DFT results

Zn at the Σ17 (410)[001] symmetric tilt grain boundary in fcc Cu, 1.26 at/nm² of solute / RPBE (remark: the same calculation in r2SCAN missed its lab check) / segregation energy at the most favorable segregation site, referenced to the lowest-energy bulk Cu site (negative means segregation is favorable) -0.18 eV
amorphous SiO₂ film surface with an areal OH density of 4.1/nm², reaction [C2H3O2]* + Ru(chd)(CO)3 → [C2H3O2]Ru(chd)(CO)2* + CO (Ru(chd)(CO)3 = tricarbonyl(1,3-cyclohexadiene)ruthenium) at a full inhibitor layer of acetic acid (bound by AcOH + OH* → C2H3O2* + H2O; 3.4 per nm²), less one molecule per cell,, lateral cell area 1.45 nm², under 10 Pa of gas / transition-state theory on optB88-vdW//r2SCAN+rVV10 (remark: not checked against measurements; from a constrained structure, not a true saddle; one patch of a glass that a learned potential made; the slab has a lower form; with estimated vibrations) / log10 k_fwd (k_fwd in s⁻¹, adsorbed reactant) at 250 °C -2.2
amorphous phase of InGaZnO₄ (270 K/ps quench), Zn atom (bonded to 4 O at 1.93 to 2.07 Å), sample 1, generated by quenching, no defect introduced / LAK on r2SCAN geometries (remark: such values missed their lab check; a learned potential made the glass) / electric quadrupole interaction constant C_Q(⁶⁷Zn) 21.4 MHz
Ge–Ge bond scission by H₂F₃⁻ in water for the germanium model cluster Ge(GeH₃)(OH)₂–GeH₃, 1 M etchant, 3 more waters treated explicitly, associative channel / ωB97M-V/SMD//B3LYP-D4 (remark: this method missed its lab check; the change with temperature is unreliable; ωB97M-V's barriers for Ge and SiGe are far above those from measured etch rates) / ΔG‡(80 °C, largest rise from reactants or any earlier minimum) 129.8 kJ/mol / base-10 logarithm of the per-bond Eyring rate in s⁻¹ at 80 °C and an etchant concentration of 1 mol L⁻¹ -6.3
hydrogenated amorphous silicon carbonitride (SiCN:H) with 39% H (modelled as Si36N22C28H54), reaction Si-H + H2O → Si-OH + H2 of one molecule with one Si-H bond, at one 1.5 Å bond picked for a low transition state, with the attacked Si bonded to 1 H, 1 N and 2 C, and the leaving H to 1 Si / r2SCAN on r2SCAN+rVV10 geometries (remark: not checked against measurements; the glass is a bond-switching model) / initial-state energy (molecule next to the bond) referenced to the free gas and the bare glass -0.31 eV
an O vacancy in amorphous Ga2O3, 180-atom sample no. 5, Fermi level at the conduction band minimum, against ½O2 / HSE06 hybrid DFT (remark: a learned potential made the glass; not checked against measurements) / E_f + Em (lowest formation energy, long-range migration barrier), q = +2 5.27 eV
amorphous SiN:H containing 20 at.% hydrogen (modeled as Si₄₄N₆₂H₂₆), one Xe atom, at the saddle point, passing through a ring of 9 Si and 9 N at one cell's bottleneck, centered 1.68 Å from the nearest atom of the glass before gas insertion, closest approach Xe to H 2.42 Å / r2SCAN+rVV10 (remark: the glass is a bond-switching model) / Bader atomic charge Q(Xe) 0.04 e / largest single-atom displacement of the glass network 1.13 Å / host strain energy 1.48 eV
gas-phase electron-impact dissociative ionization Ir(NH₂) + e⁻ → Ir⁺ + NH₂ + 2e⁻ / B2GP-PLYP-D3(BJ)//ωB97X-D3(BJ) (remark: not checked against measurements; a ground state's spin is unsure) / thermochemical threshold Eth(0 K) 11.92 eV
Sn-doped rutile TiO₂ (1 Sn replacing Ti in 8 formula units), (110) film at +2% biaxial strain, space group Cm, the ideal rutile cell's axes a ≤ b / DFT-LDA (remark: not checked against measurements; the cell is polar, so this may be a frozen ferroelectric's response; undoped rutile TiO2 comes out much too soft; includes local shifts around the defects) / polarization estimated from nominal ionic charges 7.7 μC/cm2
amorphous Al2O3 on monolayer MoS2, S atom (bonded to 3 Mo at 2.38 to 2.40 Å; 3.2 Å from the defect's centre; 1.5 Å into the monolayer MoS2 from the interface) at an O dangling bond (backed by one Al) (charge -1; 1.3 Å into the amorphous Al2O3 from the interface) in a stack / r2SCAN ΔSCF on HSE06+D3(BJ) geometries (remark: atoms' shifts narrowly missed their lab check; one small model of the interface) / core-level S 2p binding-energy shift (relative to the mean line inside the monolayer MoS2 without the defect) -0.08 eV
amorphous In-Ga-Zn-O (In:Ga:Zn = 4:2:3), Zn atom (bonded to 4 O; to 5 O without the defect; 3.46 Å from the defect) at an O vacancy holding two H (charge +2; as one H on metal and a hydroxyl; the missing O was bonded to 1 In, 1 Ga and 2 Zn; nearest metals Ga at 1.8 Å, Zn at 2.1 Å, In at 2.5 Å, Zn at 2.9 Å and Zn at 3.5 Å) / HSE06 on r2SCAN geometries (remark: such values missed their lab check; a learned potential made the glass) / electric quadrupole interaction constant C_Q(⁶⁷Zn) 11.6 MHz
Tl segregated at the Σ9 (221)[11̄0] symmetric tilt grain boundary in fcc Au, Au substitutional site, 0.6 Å off the boundary plane, 1 solute/0.77 nm² / r2SCAN meta-GGA (remark: this method missed its lab check) / energy of the segregated solute minus that of the solute on a substitutional site in bulk Au -0.29 eV